Simulation summary

Crystal	Case	Method	Remark	E_ads (negative if bound) [eV]
NH3 adsorbed on Mo(321) precovered with 2.4 (Cp) per nm²	1.67 nm² cell	r2SCAN+rVV10//rev-vdW-DF2	the same calculation in rev-vdW-DF2 missed its lab check on clean surfaces; the layer has a lower arrangement that the search missed	-0.77